DFT results

K2CoSe2 (potassium cobalt selenide) (Ibam, #72), NSP calculation
functional: RPBE
remark: doubtful: it includes the strain energy of another functional's geometry
ΔE vs. the FM-initialized calculation: 583.5 meV per Co atom

Na2CoGeO4 (Pmn2_1, #31), magnetic moments reversed on every other (001) plane
functional: WC
remark: doubtful: it includes the strain energy of another functional's geometry
ΔE vs. the FM-initialized calculation: 2.68 meV per Co atom

Co4GeSi (Pmc21), no spin
functional: r2SCAN
remark: doubtful: it includes the strain energy of another functional's geometry
ΔE vs. the FM-initialized calculation: 72.59 meV per Co atom

CoPdSi (P-62m), no spin
functional: r2SCAN
remark: doubtful: it includes the strain energy of another functional's geometry
ΔE vs. the FM-initialized calculation: 152.5 meV per Co atom

lanthanum cobaltate (Imma, #74), NSP calculation
functional: PBE
ΔE vs. the FM-initialized calculation: 2.61 meV per Co atom

CoPt intermetallic (P6_3/mmc, #194), magnetic moments reversed on every other (0001) plane
functional: WC
remark: doubtful: it includes the strain energy of another functional's geometry
ΔE vs. the FM-initialized calculation: 112.4 meV per Co atom

spherocobaltite (cobaltous carbonate), NSP calculation
functional: LDA
ΔE vs. the FM-initialized calculation: 168.6 meV per Co atom

fcc cobalt metal, NSP calculation
functional: MS2
remark: doubtful: it includes the strain energy of another functional's geometry
ΔE vs. the FM-initialized calculation: 374.0 meV per Co atom

cubic perovskite strontium cobaltate, NSP calculation
functional: PBE
ΔE vs. the FM-initialized calculation: 463.5 meV per Co atom

CoZrH3 (cobalt zirconium hydride) (Cmcm, #63), magnetic moments reversed on every other (001) plane
functional: LDA
remark: doubtful: it includes the strain energy of another functional's geometry
ΔE vs. the FM-initialized calculation: -0.93 meV per Co atom

Co2ZrSnH6 (cobalt zirconium tin hydride) (Amm2, #38), NSP calculation
functional: optB86b-vdW
remark: doubtful: it includes the strain energy of another functional's geometry
ΔE vs. the FM-initialized calculation: -0.19 meV per Co atom

cesium trichlorocobaltate(II) (P6_3/mmc, #194), NSP calculation
functional: r2SCAN+rVV10
remark: doubtful: it includes the strain energy of another functional's geometry
ΔE vs. the FM-initialized calculation: 1262 meV per Co atom

dicobalt silicide (Fm-3m, #225), magnetic moments reversed on every other (111) plane
functional: r2SCAN
remark: doubtful: it includes the strain energy of another functional's geometry
ΔE vs. the FM-initialized calculation: 3.18 meV per Co atom

NbCoAl2 intermetallic (P4/mmm, #123), NSP calculation
functional: LDA
remark: doubtful: it includes the strain energy of another functional's geometry
ΔE vs. the FM-initialized calculation: -1.55 meV per Co atom

cobalt monoaluminide (P6_3/mmc, #194), magnetic moments reversed on every other (11-20) plane
functional: PBE
remark: doubtful: it includes the strain energy of another functional's geometry
ΔE vs. the FM-initialized calculation: 16.32 meV per Co atom

Co3Zn2 (R-3m), no spin
functional: PBE
remark: doubtful
ΔE vs. the FM-initialized calculation: 137.2 meV per Co atom